Computed values

FeGaAl [Pmmm] by r²SCAN → volume per atom 15 Å^3/atom